Calculated properties

formula	space group	case	theory	remark	result
uncovered (110) face of tungsten	-	O atom (bonded to H and O, and to W of the surface) of intact adsorbed H2O2, θ = 0.88 nm⁻²	PBEsol ΔSCF on r²SCAN+rVV10 geometries	not checked against measurements; at best metastable, as a reacted form is lower	O 1s CLS (ref. O bonded to H and O in gaseous H2O2, work function of the adsorbate-free surface added) -2.93 eV
amorphous In-Ga-Zn oxide (In:Ga:Zn = 1:3:2)	-	O atom (neighbours Ga at 1.86 Å (which has 4 O), Ga at 1.90 Å (4 O), Zn at 2.08 Å (5 O); 2.82 Å from the defect) at an O vacancy holding one H (charge +1; as H on metal; the missing O was bonded to 2 Ga and 1 Zn; nearest metals Ga at 1.8 Å, Zn at 2.0 Å, Ga at 2.8 Å, Zn at 3.3 Å and Ga at 3.5 Å)	r²SCAN ΔSCF	not checked against measurements; a learned potential made the glass; includes a lasting rearrangement of the glass; without the cell's charged background, about 0.2 eV higher per unit of positive charge	core-electron binding energy shift ΔCEBE of O 1s from the O mean in the defect-free film 0.05 eV
non-crystalline In–Ga–Zn oxide with [In]:[Ga]:[Zn] = 3:2:1	-	O atom (neighbours Ga at 1.86 Å (which has 4 O), Ga at 1.98 Å (5 O), In at 2.18 Å (6 O), In at 2.26 Å (5 O); 3.97 Å from the defect) at an O vacancy (charge 0; the missing O was bonded to 2 In and 1 Ga; nearest metals In at 1.7 Å, In at 1.9 Å, Ga at 2.6 Å, Ga at 3.1 Å and Ga at 3.4 Å)	r²SCAN ΔSCF	not checked against measurements; a learned potential made the glass	core-electron binding energy shift ΔCEBE of O 1s from the O mean in the defect-free film 0.07 eV
α-cristobalite SiO2(101) with 4.9 single silanols per nm²	-	O atom (in a molecule with no bond to the surface; bonded to C and Sb; accepting an H bond from O; one of 3 alike) of intact adsorbed Sb(OEt)3, coverage 0.61 per nm²	PBEsol ΔSCF on r²SCAN+rVV10 geometries	not checked against measurements; less sure, as electrons probably drifted into a level that the hole pulls down	core-level O 1s binding-energy shift (relative to O bonded to C and Sb in gaseous Sb(OEt)3) 0.15 eV
amorphous In-Ga-Zn oxide (In:Ga:Zn = 2:1:3)	-	O atom (of a hydroxyl; neighbours Zn at 1.95 Å (which has 4 O), Zn at 2.03 Å (5 O), In at 2.40 Å (5 O); H at 0.970 Å; 0.97 Å from the defect) at interstitial H (charge -1; as a hydroxyl; nearest metals Zn at 2.5 Å, Zn at 2.5 Å, In at 2.7 Å, Ga at 2.7 Å and Zn at 3.2 Å)	LAK ΔSCF on r²SCAN geometries	a learned potential made the glass; it may ionize in a larger cell; metals trap two of the electrons, and in HSE06 such forms are almost never as stable as charge +1; without the cell's charged background, about 0.2 eV higher per unit of positive charge	core-electron binding energy shift ΔCEBE of O 1s from the O mean in the defect-free film 2.04 eV
hydroxylated anatase TiO2 (001) facet with 4.7 singly coordinated OH groups per nm²	-	O atom (in C11H18OTi; bonded to C and Ti) of the adsorbed product of the step O-H* + O-Ti(C5Me5)(OMe)2* → (O)2Ti(C5Me5)(OMe)* + MeOH (earlier: Ti(C5Me5)(OMe)3 binds at O-H and loses OMe as MeOH), θ = 0.78 nm⁻²	HSE06 ΔSCF on r²SCAN+rVV10 geometries	not checked against measurements; the real surface's full reconstruction is left out; the product may have lower forms	core-level O 1s binding-energy shift (relative to O bonded to C and Ti in gaseous Ti(C5Me5)(OMe)3) 0.61 eV
amorphous In-Zn oxide (In:Zn = 1:3)	-	O atom (neighbours Zn at 1.96 Å (which has 4 O), Zn at 2.01 Å (4 O), Zn at 2.12 Å (5 O), In at 2.13 Å (5 O)), defect-free, quenched sample 7	r²SCAN ΔSCF	not checked against measurements; a learned potential made the glass	core-electron binding energy shift ΔCEBE of O 1s from the O mean in the defect-free film 0.47 eV
ordered Hf0.5Zr0.5O2	Pc, #7	complex formed by C substituting for O and La substituting for Zr (CO–LaZr), polar orthorhombic phase, Hf and Zr in alternate (001) planes, charge +1, on the O site with 2 Hf at 2.13 to 2.25 Å and 2 Zr at 2.13 to 2.26 Å, atom: O with 1 C at 1.52 Å, 2 Hf at 2.16 to 2.33 Å and 2 Zr at 2.32 to 2.80 Å, 1.5 Å from the defect	PBEsol ΔSCF on r²SCAN geometries	such values missed their lab check	oxygen 1s core-electron binding energy minus its value at the same site in the defect-free lattice 1.55 eV; O 1s binding energy minus its site-averaged value in the defect-free lattice 1.78 eV
a-GaZnO (Ga:Zn = 1:5)	-	O atom (neighbours Zn at 1.95 Å (which has 4 O), Zn at 1.97 Å (4 O), Zn at 2.01 Å (4 O), Ga at 2.05 Å (3 O); 2.4 Å from the defect) at an O vacancy holding one H (charge -1; as H on metal; the missing O was bonded to 2 Ga and 1 Zn; nearest metals Ga at 1.4 Å, Ga at 1.6 Å, Zn at 1.7 Å, Zn at 3.2 Å and Zn at 3.3 Å)	r²SCAN ΔSCF	not checked against measurements; a learned potential made the glass; it may ionize in a larger cell; metals trap two of the electrons, and in HSE06 such forms are almost never as stable as charge +1; without the cell's charged background, about 0.2 eV higher per unit of positive charge	core-electron binding energy shift ΔCEBE of O 1s from the O mean in the defect-free film -0.33 eV
non-crystalline Al2O3 layer over a non-crystalline InGaZn4O7 underlayer	-	O atom (bonded to 3 Al at 1.76 to 1.83 Å; 3.4 Å from the defect's centre; 4.1 Å into the amorphous Al2O3 from the interface) at an O vacancy with 2 N in place of 2 O beside it (charge 0; 0.7 Å into the amorphous Al2O3 from the interface) in a stack	HSE06 ΔSCF	atoms' shifts narrowly missed their lab check; one small model of the interface; includes a wider rearrangement of the stack; atoms move off their sites	O 1s core-level shift relative to the same atom in the defect-free structure 0.54 eV
non-crystalline InGaZnO4 formed by cooling at 3 kelvin per picosecond	-	O atom (neighbours Zn at 2.03 Å (which has 3 O), In at 2.15 Å (6 O), In at 2.16 Å (6 O), In at 2.31 Å (6 O); 2.64 Å from the defect) at an O vacancy with one H 2.2 Å away (charge -1; as H on metal; the missing O was bonded to 2 Ga and 1 Zn; the metals nearest to the vacant site are Ga at 1.6 Å, Ga at 1.6 Å, Zn at 2.1 Å, Ga at 3.2 Å and Zn at 3.4 Å)	HSE06 ΔSCF on r²SCAN geometries	not checked against measurements; a learned potential made the glass; metals trap two of the electrons, and in HSE06 such forms are almost never as stable as charge +1; without the cell's charged background, about 0.2 eV higher per unit of positive charge	core-electron binding energy shift ΔCEBE of O 1s from the O mean in the defect-free film -0.71 eV
SiO2 on 3C-SiC(001)	-	O atom (bonded to 2 Si at 1.60 to 1.63 Å with an angle of 120°; at the interface) in a stack	PBEsol ΔSCF on HSE06 geometries	atoms' shifts narrowly missed their lab check; one small model of the interface	O 1s core-level shift with respect to the mean binding energy in the a-SiO2 interior -0.83 eV; O 1s BE shift due to initial-state effects, relative to the average BE inside the a-SiO2 layer -0.02 eV; O 1s final-state shift vs. the mean BE inside the a-SiO2 layer -0.81 eV
Si(110), with one H on each top Si atom	-	O atom (in HO4Ru; bonded to Ru, and to Si of the surface; O-Ru 2.05 Å, O-surface Si 1.61 Å; one of 2 alike) of reacted RuO4 (split into HO3Ru (with H from the slab, on Si) and O (on Si)), coverage 0.80 per nm²	r²SCAN ΔSCF on r²SCAN+rVV10 geometries	not checked against measurements; other products may be lower	O 1s XPS chemical shift referenced to the O atom bonded to Ru in the free RuO4 molecule -5.31 eV; O 1s binding-energy shift excluding final-state relaxation, relative to O bound to Ru in gaseous RuO4 -3.26 eV; core-hole screening part of the O 1s CLS relative to O bonded to Ru in an isolated RuO4 molecule -2.05 eV
non-crystalline In–Ga–Zn oxide with [In]:[Ga]:[Zn] = 2:3:1	-	O atom (neighbours Ga at 1.80 Å (which has 4 O), In at 2.09 Å (5 O), In at 2.15 Å (5 O); 3.24 Å from the defect) at an O vacancy (charge +2; the missing O was bonded to 2 Ga and 1 Zn; nearest metals Ga at 1.7 Å, Ga at 2.3 Å, Zn at 2.5 Å, Ga at 3.4 Å and Zn at 3.7 Å)	r²SCAN ΔSCF	not checked against measurements; a learned potential made the glass; includes a lasting rearrangement of the glass; without the cell's charged background, about 0.2 eV higher per unit of positive charge	core-electron binding energy shift ΔCEBE of O 1s from the O mean in the defect-free film 0.11 eV
monoclinic HfO2	P21/c	Sc on Hf's site next to W on Hf's site, charge +1, atom: O with 1 W at 1.86 Å, 1 Hf at 2.18 Å and 1 Sc at 2.30 Å, 1.9 Å from the defect	r²SCAN ΔSCF	such values missed their lab check	oxygen 1s core-electron binding energy minus its value at the same site in the defect-free lattice 0.82 eV; O 1s binding energy minus its site-averaged value in the defect-free lattice 0.58 eV; O 1s BE shift due to initial-state effects, relative to the same lattice site in the pristine bulk 1.26 eV; core-hole screening component of the oxygen 1s XPS chemical shift vs. the same crystallographic site in the defect-free crystal -0.44 eV
non-crystalline In–Ga–Zn oxide with [In]:[Ga]:[Zn] = 1:4:1	-	O atom (neighbours Ga at 1.81 Å (which has 4 O), Zn at 1.92 Å (4 O), Ga at 1.97 Å (3 O); 3.49 Å from the defect) at an O vacancy with one H 3.1 Å away (charge -1; as H on metal; the missing O was bonded to 3 Ga; the metals nearest to the vacant site are Ga at 1.6 Å, Ga at 2.3 Å, Ga at 2.6 Å, Ga at 3.0 Å and Zn at 3.2 Å)	r²SCAN ΔSCF	not checked against measurements; a learned potential made the glass; it may ionize in a larger cell; metals trap two of the electrons, and in HSE06 such forms are almost never as stable as charge +1; includes a lasting rearrangement of the glass; without the cell's charged background, about 0.2 eV higher per unit of positive charge	core-electron binding energy shift ΔCEBE of O 1s from the O mean in the defect-free film -0.30 eV
β-Ga2O3	C2/m	Ti on Ga's site next to interstitial O, charge -1, on the Ga site with 6 O at 1.94 to 2.07 Å, atom: O with 1 Ti at 1.91 Å, 2 Ga at 1.93 Å and 4 O at 2.22 to 2.48 Å, part of the defect	PBEsol ΔSCF on r²SCAN geometries	such values missed their lab check	O 1s binding energy minus its site-averaged value in the defect-free lattice -1.91 eV
sapphire (Al2O3)	-	complex formed by Y substituting for Al and Zr substituting for Al (YAl–ZrAl), charge +1, atom: O with 2 Al at 1.87 to 1.88 Å, 1 Zr at 2.12 Å and 1 Y at 2.35 Å, 2.1 Å from the defect	PBEsol ΔSCF on r²SCAN geometries	such values missed their lab check	O 1s binding energy shift with respect to the pristine bulk 0.07 eV
HfO2/SiO2 on (001) Si0.5Ge0.5 coherently strained to silicon	-	O atom (bonded to 2 Si at 1.63 to 1.66 Å with an angle of 142°; 3.4 Å from the defect's centre; 1.0 Å into the amorphous SiO2 from the Si0.5Ge0.5/SiO2 interface at the channel's upper face) at a Si dangling bond (backed by two Si and one Ge) (charge 0; spin moment 1 μB; 0.6 Å into the Si0.5Ge0.5 from the Si0.5Ge0.5/SiO2 interface at the channel's upper face) in a stack	r²SCAN ΔSCF on HSE06 geometries	atoms' shifts narrowly missed their lab check; one small model of the interface; the alloy is an ordered stand-in; the mean of any spin-split line	O 1s core-electron binding energy (CEBE) minus its mean inside the amorphous SiO2 on the channel's top face without the defect -0.78 eV
GaN(0001) with NH2 (θ = 3/4) and NH3 (θ = 1/4) coadsorbed on separate top-layer Ga atoms	-	O atom (in CHO2, which has no bond to the surface; bonded to C; accepting 2 H bonds from N; one of 2 alike) of reacted HCOOH (split into CHO2 (with no bond to the surface) and H (on N)), θ = 0.95 nm⁻²	r²SCAN ΔSCF on r²SCAN+rVV10 geometries	not checked against measurements; the slab has an unscreened polarization field; other products may be lower	O 1s XPS chemical shift referenced to the O atom bonded to C in the free HCOOH molecule -4.08 eV; O 1s binding-energy shift excluding final-state relaxation, relative to O bound to C in gaseous HCOOH -2.23 eV; core-hole screening part of the O 1s CLS relative to O bonded to C in an isolated HCOOH molecule -1.85 eV
non-crystalline In–Ga–Zn oxide with [In]:[Ga]:[Zn] = 5:1:3	-	O atom (neighbours Ga at 1.88 Å (which has 4 O), Zn at 1.89 Å (3 O), Zn at 1.93 Å (4 O); 2.51 Å from the defect) at an O vacancy holding one H (charge -1; as H on metal; the missing O was bonded to 2 In and 2 Zn; nearest metals In at 1.7 Å, In at 2.0 Å, Zn at 2.3 Å, Zn at 2.9 Å and Ga at 3.6 Å)	LAK ΔSCF on r²SCAN geometries	not checked against measurements; a learned potential made the glass; it may ionize in a larger cell; metals trap two of the electrons, and in HSE06 such forms are almost never as stable as charge +1; without the cell's charged background, about 0.2 eV higher per unit of positive charge	core-electron binding energy shift ΔCEBE of O 1s from the O mean in the defect-free film -0.24 eV
bare InP (110) substrate	-	O atom (bonded to H and C, and to In of the surface) of intact adsorbed iPrOH, θ = 0.68 nm⁻²	r²SCAN ΔSCF on r²SCAN+rVV10 geometries	not checked against measurements	core-level O 1s binding-energy shift relative to O bonded to H and C in gaseous iPrOH -0.66 eV; initial-state part of the O 1s shift (relative to O bonded to H and C in gaseous iPrOH) 1.88 eV; final-state (screening) part of the O 1s shift (relative to O bonded to H and C in gaseous iPrOH) -2.54 eV
a-GaZnO (Ga:Zn = 5:1)	-	O atom (of a hydroxyl; neighbours Ga at 1.96 Å (which has 4 O), Ga at 2.04 Å (5 O); H at 0.966 Å; 0.97 Å from the defect) at interstitial H (charge -1; as a hydroxyl; nearest metals Ga at 2.5 Å, Zn at 2.5 Å, Ga at 2.6 Å, Ga at 2.7 Å and Ga at 2.9 Å)	HSE06 ΔSCF on r²SCAN geometries	a learned potential made the glass; metals trap two of the electrons; without the cell's charged background, about 0.2 eV higher per unit of positive charge	core-electron binding energy shift ΔCEBE of O 1s from the O mean in the defect-free film -0.03 eV
pristine β-Si3N4(0001)	-	O atom (in C12H9Co2O6; bonded to C; one of 3 alike) of reacted dicobalt hexacarbonyl tert-butylacetylene (split into C12H9Co2O6 (on N and Si) and H (on N)), θ = 0.67 nm⁻²	HSE06 ΔSCF on r²SCAN+rVV10 geometries	not checked against measurements; the surface is metastable, as it has a lower form; other products may be lower; less sure, as electrons probably drifted into a level that the hole pulls down	core-level O 1s binding-energy shift (relative to O bonded to C in gaseous CCTBA) -1.05 eV
amorphous In-Ga oxide (In:Ga = 1:5)	-	O atom (of a hydroxyl; neighbours Ga at 1.95 Å (which has 4 O), Ga at 2.24 Å (5 O), In at 2.24 Å (6 O); H at 0.995 Å; 0.99 Å from the defect) at interstitial H (charge +1; as a hydroxyl; nearest metals Ga at 2.4 Å, Ga at 2.5 Å, Ga at 2.6 Å, In at 2.8 Å and Ga at 2.8 Å)	LAK ΔSCF on r²SCAN geometries	a learned potential made the glass; without the cell's charged background, about 0.2 eV higher per unit of positive charge	core-electron binding energy shift ΔCEBE of O 1s from the O mean in the defect-free film 1.40 eV
ZnO(0001) (wurtzite, hydroxylated, 5.6 bridging OH/nm²)	-	O atom (in C5H13InNO; bonded to H and In, and to Zn of the surface; accepting an H bond from O) of the adsorbed product of the step O-InMe(dmp)* + H2O → O-In(OH)(dmp)* + CH4 (earlier: InMe2(dmp) binds at O-H and loses Me as CH4; dmp = 3-dimethylaminopropyl), θ = 0.92 nm⁻²	PBEsol ΔSCF on r²SCAN+rVV10 geometries	not checked against measurements; the slab has an unscreened polarization field; the product may have lower forms	shift in O 1s core ionisation energy relative to oxygen attached to 2 H in H2O gas -5.76 eV
amorphous HfO2 on amorphous Al2O3	-	O atom (bonded to 3 Al at 1.72 to 1.83 Å; 2.3 Å from the defect's centre; 2.6 Å into the amorphous Al2O3 from the interface) at an O vacancy (charge 0; 4.2 Å into the amorphous Al2O3 from the interface) in a stack	HSE06 ΔSCF	atoms' shifts narrowly missed their lab check; one small model of the interface	O 1s core-level shift relative to the same atom in the defect-free structure 0.02 eV
a-GaZnO (Ga:Zn = 1:1)	-	O atom (of a hydroxyl; neighbours Zn at 2.05 Å (which has 4 O), Ga at 2.08 Å (5 O), Zn at 2.15 Å (4 O); H at 0.978 Å; 0.98 Å from the defect) at interstitial H (charge +1; as a hydroxyl; nearest metals Zn at 2.4 Å, Ga at 2.4 Å, Zn at 2.4 Å, Ga at 2.6 Å and Zn at 3.0 Å)	HSE06 ΔSCF on r²SCAN geometries	a learned potential made the glass; without the cell's charged background, about 0.2 eV higher per unit of positive charge	core-electron binding energy shift ΔCEBE of O 1s from the O mean in the defect-free film 1.60 eV
a-InGaO (In:Ga = 2:1)	-	O atom (of a hydroxyl; neighbours Ga at 1.93 Å (which has 5 O), In at 2.21 Å (6 O), Ga at 2.34 Å (5 O); H at 0.983 Å; 0.98 Å from the defect) at interstitial H (charge +1; as a hydroxyl; nearest metals Ga at 2.4 Å, In at 2.6 Å, Ga at 2.8 Å, Ga at 2.9 Å and In at 3.0 Å)	LAK ΔSCF on r²SCAN geometries	a learned potential made the glass; without the cell's charged background, about 0.2 eV higher per unit of positive charge	core-electron binding energy shift ΔCEBE of O 1s from the O mean in the defect-free film 1.56 eV
a-GaZnO (Ga:Zn = 1:2)	-	O atom (neighbours Ga at 1.77 Å (which has 3 O), Zn at 1.98 Å (4 O), Zn at 2.04 Å (4 O); 3.35 Å from the defect) at an O vacancy (charge +2; the missing O was bonded to 1 Ga and 2 Zn; nearest metals Zn at 1.7 Å, Ga at 2.6 Å, Zn at 3.1 Å, Zn at 3.2 Å and Ga at 3.3 Å)	HSE06 ΔSCF on r²SCAN geometries	not checked against measurements; a learned potential made the glass; without the cell's charged background, about 0.2 eV higher per unit of positive charge	core-electron binding energy shift ΔCEBE of O 1s from the O mean in the defect-free film 0.62 eV
Ti3AlC–monoclinic HfO2–Ti3AlC junction with all three layers (001)-oriented	-	O atom (bonded to 3 Hf at 2.01 to 2.12 Å; 2.9 Å from the defect's centre; 3.4 Å into the monoclinic HfO2(001) from the electrode's outer plane) at N on O's site (1.7 Å into the monoclinic HfO2(001) from the electrode's outer plane) in a stack	r²SCAN ΔSCF	atoms' shifts narrowly missed their lab check; one small model of the interface; atoms move off their sites; the stack's own moments are left out	O 1s core-level shift relative to the same atom in the defect-free structure -0.15 eV
amorphous HfO2 on amorphous InGaZn4O7	-	O atom (bonded to 1 Zn at 1.93 Å and 2 Hf at 2.00 to 2.16 Å; 3.5 Å from the defect's centre; 1.2 Å into the amorphous HfO2 from the interface) at an O vacancy (charge +2; 2.0 Å into the amorphous InGaZn4O7 from the interface) in a stack	PBEsol ΔSCF on HSE06 geometries	atoms' shifts narrowly missed their lab check; one small model of the interface; includes a wider rearrangement of the stack; atoms move off their sites	EB − ⟨EB⟩ for O 1s (average taken inside the amorphous HfO2 without the defect) 0.42 eV; initial-state (IS) core-level shift ΔEIS of O 1s, with the mean binding energy inside the defect-free amorphous HfO2 taken as zero 0.43 eV; O 1s final-state shift, referenced to the mean peak position in the interior of the pristine amorphous HfO2 -0.01 eV